Relaxed structures from a DFT study of the reaction SiH2Cl2* → SiH2Cl* + Cl* on Si-terminated NbSi2(10-12) precovered with 7.8 CH3 per nm²

They can include metastable forms and reference structures, such as a clean host or a free molecule. Learned potentials proposed many of the starting structures, and made any amorphous part.

A slab (C12H36Nb27Si60), relaxed in rev-vdW-DF2 with the first 45 atoms held:
135
Lattice="14.3393 0 0 -4.658 10.7008 0 0 0 25" pbc="T T F"
Si 10.837 1.617 6
Si 6.56 2.243 6.037
Si -0.275 5.184 6
Si 9.787 5.81 6.037
Si 2.952 8.751 6
Si -1.325 9.377 6.037
Si 13.782 0.504 6.487
Si 2.67 4.071 6.487
Si 5.897 7.638 6.487
Nb 8.364 0.541 6.881
Si 4.105 1.081 6.863
Nb 11.592 4.108 6.881
Si 7.332 4.648 6.863
Nb 0.479 7.674 6.881
Si 10.559 8.215 6.863
Nb 0.284 2.986 7.313
Nb 3.511 6.553 7.313
Nb 6.738 10.12 7.313
Nb 1.702 0.082 7.744
Nb 4.929 3.648 7.744
Nb 8.156 7.215 7.744
Si 9.119 3.031 7.763
Si -1.993 6.598 7.763
Si 1.234 10.165 7.763
Si 12.238 1.901 8.138
Si 1.126 5.468 8.138
Si 4.353 9.035 8.138
Si 6.803 2.023 8.588
Si 2.526 2.649 8.626
Si 10.03 5.59 8.588
Si 5.753 6.216 8.626
Si -1.082 9.157 8.588
Si 8.981 9.783 8.626
Si 9.748 0.911 9.076
Si -1.364 4.478 9.076
Si 1.863 8.045 9.076
Nb 4.331 0.947 9.47
Si 0.071 1.487 9.451
Nb 7.558 4.514 9.47
Si 3.298 5.054 9.451
Nb 10.785 8.081 9.47
Si 6.525 8.621 9.451
Nb 10.589 3.393 9.901
Nb -0.523 6.96 9.901
Nb 2.704 10.526 9.901
Nb 12.018 0.486 10.316
Si 5.082 3.457 10.33
Si 8.315 7.021 10.327
Nb 4.133 7.62 10.278
Si -2.804 10.573 10.321
Nb 0.898 4.074 10.38
Si 8.203 2.274 10.674
Si 11.421 5.865 10.676
Si 0.334 9.442 10.726
Si 1.753 6.663 11.103
Si 9.195 9.548 11.239
Si 2.658 2.446 11.281
Si 12.852 3.076 11.288
Si 5.997 5.979 11.313
Si 4.95 10.227 11.277
Si 5.635 1.351 11.692
Si 8.898 4.937 11.74
Si -2.139 8.465 11.744
Nb 0.256 1.294 11.967
Nb 3.564 5.016 11.986
Si -0.755 5.452 12.048
Nb 6.754 8.53 11.989
Si 10.414 1.875 12.11
Si 2.663 8.996 12.076
Nb 3.328 0.193 12.411
Nb 9.827 7.326 12.411
Nb 6.548 3.66 12.477
Nb 11.176 4.469 12.832
Si 4.485 7.55 12.839
Nb 7.85 0.946 12.851
Nb 0.181 7.869 12.856
Si 12.14 0.394 12.96
Si 4.081 2.776 13.175
Si -3.644 9.835 13.178
Si 1.303 5.087 13.274
Si 7.443 6.38 13.299
Si 8.959 3.226 13.434
Si 1.039 10.22 13.373
Si -2.186 6.741 13.536
Si 2.489 7.121 13.988
Si -0.577 1.678 14.338
H -1.423 4.027 14.283
Si 6.156 9.534 14.312
H 11.578 2.76 14.401
H 3.682 10.033 14.366
H 3.129 0.678 14.549
H 9.527 7.778 14.471
H 9.359 0.872 14.554
C 9.934 8.836 14.631
C 3.349 1.789 14.659
C 6.741 2.151 14.674
H 6.42 3.232 14.691
C 12.556 3.1 14.787
C 4.586 10.497 14.828
H 2.374 2.225 14.904
H 9.045 9.39 14.948
H 10.421 4.754 14.989
H -0.166 7.845 14.957
H 5.877 1.615 15.08
H 0.82 3.402 15.095
C 9.578 4.01 15.073
C 1.018 4.481 15.08
C 6.86 6.023 15.109
C -1.234 7.45 15.053
H 5.869 6.485 15.234
H 7.533 2.116 15.442
H 6.762 4.965 15.379
H 4.007 1.83 15.54
H 8.769 4.595 15.524
H -1.774 8.294 15.499
H -3.723 8.726 15.484
H 1.952 4.647 15.636
H 0.196 4.991 15.601
H 9.916 3.239 15.78
H 7.551 6.494 15.824
H -1.125 6.648 15.798
H 12.441 3.343 15.855
C 2.854 7.178 15.865
H 4.401 10.495 15.915
H 0.729 0.337 16.085
C -0.136 1.013 16.081
H 3.638 6.458 16.149
H 3.204 8.19 16.124
C 6.761 9.14 16.082
H 7.709 8.603 16.182
H 1.952 6.969 16.459
H 13.361 0.511 16.579
H 5.974 8.537 16.566
H 6.828 10.087 16.642
H 0.123 1.891 16.696
